Computed values

Compound  Space group  Case  Functional  Remark  Formation energy E_f [eV]
NbPd12Sn3  P4/mmm  neutral Sn on the Pd site (site 2 of 5), 32 atoms per supercell, pure elements as reference  rSCAN  doubtful: it includes the strain energy of another functional's geometry  2.25